According to a learned potential, harmonic, on a structure that the potential relaxed and DFT didn't, Cs3Co2Al4F21 (C2221) has a MLIP-predicted lowest ω_opt(Γ) (< 0 if imaginary) of 26 cm^-1, a ML-potential frequency of the top Gamma-point phonon excluding the LO shift of 715 cm^-1, a lowest cell-doubling zone-boundary phonon frequency (MLIP, imaginary modes shown as negative) of -34 cm^-1, a MLIP minimum phonon frequency ω_min (negative if imaginary, otherwise 0) of -34 cm^-1 and a highest phonon frequency from a machine-learned interatomic potential of 726 cm^-1.
At the PET-MAD, harmonic (on a structure that the potential relaxed and DFT didn't) level, KBe2CN3 (Cmcm) shows a MLIP-predicted lowest ω_opt(Γ) (< 0 if imaginary) of 33 cm^-1, a ML-potential frequency of the top Gamma-point phonon excluding the LO shift of 1280 cm^-1, a lowest cell-doubling zone-boundary phonon frequency (MLIP, imaginary modes shown as negative) of 15 cm^-1, a MLIP minimum phonon frequency ω_min (negative if imaginary, otherwise 0) of 0 cm^-1, a highest phonon frequency from a machine-learned interatomic potential of 1418 cm^-1 and a first moment of the normalised phonon DOS from a machine-learned potential of 649 cm^-1.
At the a learned potential, harmonic, on a structure that the potential relaxed and DFT didn't level, Sr2CuAlO4 (P4/mmm) shows a MLIP-predicted lowest ω_opt(Γ) (< 0 if imaginary) of 126 cm^-1, a ML-potential frequency of the top Gamma-point phonon excluding the LO shift of 699 cm^-1, a lowest cell-doubling zone-boundary phonon frequency (MLIP, imaginary modes shown as negative) of -74 cm^-1, a MLIP minimum phonon frequency ω_min (negative if imaginary, otherwise 0) of -74 cm^-1 and a highest phonon frequency from a machine-learned interatomic potential of 801 cm^-1.
According to PET-OMat, harmonic (on a structure that the potential relaxed and DFT didn't), Hf4ZrTi (P-6m2) has a MLIP-predicted lowest ω_opt(Γ) (< 0 if imaginary) of 46 cm^-1, a ML-potential frequency of the top Gamma-point phonon excluding the LO shift of 211 cm^-1, a lowest cell-doubling zone-boundary phonon frequency (MLIP, imaginary modes shown as negative) of 25 cm^-1, a MLIP minimum phonon frequency ω_min (negative if imaginary, otherwise 0) of 0 cm^-1, a highest phonon frequency from a machine-learned interatomic potential of 211 cm^-1 and a first moment of the normalised phonon DOS from a machine-learned potential of 113 cm^-1.
According to PET-OMat, harmonic (on a structure that the potential relaxed and DFT didn't), NaFe4S4 (P1) (element: Fe) has a MLIP-predicted lowest ω_opt(Γ) (< 0 if imaginary) of 72 cm^-1, a ML-potential frequency of the top Gamma-point phonon excluding the LO shift of 402 cm^-1, a lowest cell-doubling zone-boundary phonon frequency (MLIP, imaginary modes shown as negative) of 7 cm^-1, a MLIP minimum phonon frequency ω_min (negative if imaginary, otherwise 0) of 0 cm^-1, a highest phonon frequency from a machine-learned interatomic potential of 414 cm^-1 and a first moment of the normalised phonon DOS from a machine-learned potential of 259 cm^-1.
According to PET-OMat, harmonic (on a structure that the potential relaxed and DFT didn't), Ba2Cu2CdAcO7 (Pmmm) has a MLIP-predicted lowest ω_opt(Γ) (< 0 if imaginary) of -76 cm^-1, a ML-potential frequency of the top Gamma-point phonon excluding the LO shift of 613 cm^-1, a lowest cell-doubling zone-boundary phonon frequency (MLIP, imaginary modes shown as negative) of -113 cm^-1, a MLIP minimum phonon frequency ω_min (negative if imaginary, otherwise 0) of -113 cm^-1 and a highest phonon frequency from a machine-learned interatomic potential of 622 cm^-1.
According to a learned potential, harmonic, on a structure that the potential relaxed and DFT didn't, BaSb2O4 (Pbcn) has a MLIP-predicted lowest ω_opt(Γ) (< 0 if imaginary) of -24 cm^-1, a ML-potential frequency of the top Gamma-point phonon excluding the LO shift of 666 cm^-1, a lowest cell-doubling zone-boundary phonon frequency (MLIP, imaginary modes shown as negative) of 8 cm^-1, a MLIP minimum phonon frequency ω_min (negative if imaginary, otherwise 0) of -24 cm^-1 and a highest phonon frequency from a machine-learned interatomic potential of 674 cm^-1.
At the PET-OMat, harmonic (on a structure that the potential relaxed and DFT didn't) level, Ba3La2Cu4O10 (I4mm) shows a MLIP-predicted lowest ω_opt(Γ) (< 0 if imaginary) of 33 cm^-1, a ML-potential frequency of the top Gamma-point phonon excluding the LO shift of 638 cm^-1, a lowest cell-doubling zone-boundary phonon frequency (MLIP, imaginary modes shown as negative) of -18 cm^-1, a MLIP minimum phonon frequency ω_min (negative if imaginary, otherwise 0) of -18 cm^-1 and a highest phonon frequency from a machine-learned interatomic potential of 638 cm^-1.
According to a learned potential, harmonic, on a structure that the potential relaxed and DFT didn't, CsKSr2Cl6 (Immm) has a MLIP-predicted lowest ω_opt(Γ) (< 0 if imaginary) of -44 cm^-1, a ML-potential frequency of the top Gamma-point phonon excluding the LO shift of 249 cm^-1, a lowest cell-doubling zone-boundary phonon frequency (MLIP, imaginary modes shown as negative) of -40 cm^-1, a MLIP minimum phonon frequency ω_min (negative if imaginary, otherwise 0) of -44 cm^-1 and a highest phonon frequency from a machine-learned interatomic potential of 282 cm^-1.
At the a learned potential, harmonic, on a structure that the potential relaxed and DFT didn't level, GaO (P2_1/m) shows a MLIP-predicted lowest ω_opt(Γ) (< 0 if imaginary) of 27 cm^-1, a ML-potential frequency of the top Gamma-point phonon excluding the LO shift of 774 cm^-1, a lowest cell-doubling zone-boundary phonon frequency (MLIP, imaginary modes shown as negative) of 25 cm^-1, a MLIP minimum phonon frequency ω_min (negative if imaginary, otherwise 0) of 0 cm^-1, a highest phonon frequency from a machine-learned interatomic potential of 800 cm^-1 and a first moment of the normalised phonon DOS from a machine-learned potential of 335 cm^-1.
According to PET-MAD, harmonic (on a structure that the potential relaxed and DFT didn't), Li3W2N4 (R-3m) has a MLIP-predicted lowest ω_opt(Γ) (< 0 if imaginary) of 40 cm^-1, a ML-potential frequency of the top Gamma-point phonon excluding the LO shift of 750 cm^-1, a lowest cell-doubling zone-boundary phonon frequency (MLIP, imaginary modes shown as negative) of 22 cm^-1, a MLIP minimum phonon frequency ω_min (negative if imaginary, otherwise 0) of 0 cm^-1, a highest phonon frequency from a machine-learned interatomic potential of 750 cm^-1 and a first moment of the normalised phonon DOS from a machine-learned potential of 437 cm^-1.
At the PET-MAD, harmonic (on a structure that the potential relaxed and DFT didn't) level, C2H5SCl (P2_1) shows a MLIP-predicted lowest ω_opt(Γ) (< 0 if imaginary) of -32 cm^-1, a ML-potential frequency of the top Gamma-point phonon excluding the LO shift of 3135 cm^-1, a lowest cell-doubling zone-boundary phonon frequency (MLIP, imaginary modes shown as negative) of -42 cm^-1, a MLIP minimum phonon frequency ω_min (negative if imaginary, otherwise 0) of -42 cm^-1 and a highest phonon frequency from a machine-learned interatomic potential of 3135 cm^-1.
At the PET-OMat, harmonic, on a structure that the potential relaxed and DFT didn't level, Cu4CrBr6Cl (F-43m) shows a MLIP-predicted lowest ω_opt(Γ) (< 0 if imaginary) of -8 cm^-1, a ML-potential frequency of the top Gamma-point phonon excluding the LO shift of 230 cm^-1, a lowest cell-doubling zone-boundary phonon frequency (MLIP, imaginary modes shown as negative) of -10 cm^-1, a MLIP minimum phonon frequency ω_min (negative if imaginary, otherwise 0) of -10 cm^-1 and a highest phonon frequency from a machine-learned interatomic potential of 232 cm^-1.
According to a learned potential, harmonic, on a structure that the potential relaxed and DFT didn't, K4Mn3F11 (P4mm) has a MLIP-predicted lowest ω_opt(Γ) (< 0 if imaginary) of -44 cm^-1, a ML-potential frequency of the top Gamma-point phonon excluding the LO shift of 599 cm^-1, a lowest cell-doubling zone-boundary phonon frequency (MLIP, imaginary modes shown as negative) of -43 cm^-1, a MLIP minimum phonon frequency ω_min (negative if imaginary, otherwise 0) of -44 cm^-1 and a highest phonon frequency from a machine-learned interatomic potential of 640 cm^-1.
According to a learned potential, harmonic, on a structure that the potential relaxed and DFT didn't, Li2CdSiS4 (I-4) has a MLIP-predicted lowest ω_opt(Γ) (< 0 if imaginary) of 91 cm^-1, a ML-potential frequency of the top Gamma-point phonon excluding the LO shift of 524 cm^-1, a lowest cell-doubling zone-boundary phonon frequency (MLIP, imaginary modes shown as negative) of 53 cm^-1, a MLIP minimum phonon frequency ω_min (negative if imaginary, otherwise 0) of 0 cm^-1, a highest phonon frequency from a machine-learned interatomic potential of 569 cm^-1 and a first moment of the normalised phonon DOS from a machine-learned potential of 275 cm^-1.
According to PET-MAD, harmonic (on a structure that the potential relaxed and DFT didn't), HS2O3Cl3 (P1) has a MLIP-predicted lowest ω_opt(Γ) (< 0 if imaginary) of 39 cm^-1, a ML-potential frequency of the top Gamma-point phonon excluding the LO shift of 2525 cm^-1, a lowest cell-doubling zone-boundary phonon frequency (MLIP, imaginary modes shown as negative) of -19 cm^-1, a MLIP minimum phonon frequency ω_min (negative if imaginary, otherwise 0) of -19 cm^-1 and a highest phonon frequency from a machine-learned interatomic potential of 2526 cm^-1.